DFT results

Calculations on the insertion reaction GeCl4 + SiHCl → GeCl3SiHCl2 in the gas phase with ωB97X-D3(BJ) yield a d(Ge-Cl) for the reacting bond of reactant 1 of 2.11 Å, a Mayer bond order of the reacting Ge-Cl bond in the first reactant of 1.12 and a q(Ge) (Hirshfeld, reactant 1) of 0.42 e.